Computed values

Q: What does r²SCAN give for ZnCu$_2$SiSe$_2$S$_2$ (space group #5)?
A: The c$_V$(298 K) is 0.407 J/g·K.

Q: What does r²SCAN with spin–orbit coupling give for conduction-band electrons in SmCsS$_2$ (space group #194)?
A: The maximum power factor per unit relaxation time (PF/τ) at 300 K is 11 ×10¹⁰ W/(m K² s), the maximum power factor per unit relaxation time (PF/τ) at 600 K is 30 ×10¹⁰ W/(m K² s) and the maximum power factor per unit relaxation time (PF/τ) at 900 K is 51 ×10¹⁰ W/(m K² s).

Task: estimate the r²SCAN+rVV10 and r²SCAN result for SnSrSeS (space group #25).
Answer: average electronic permittivity ε$_{el}$ 11.76

Q: What does r²SCAN give for Rb3Li2GaMo4O16 (space group I-42d)?
A: The one-dimensional rms displacement of Rb atoms at 0 K is 0.058 Å, the one-dimensional rms displacement of Li atoms at 0 K is 0.084 Å, the one-dimensional rms displacement of Ga atoms at 0 K is 0.045 Å, the one-dimensional rms displacement of Mo atoms at 0 K is 0.043 Å and the one-dimensional rms displacement of O atoms at 0 K is 0.072 Å.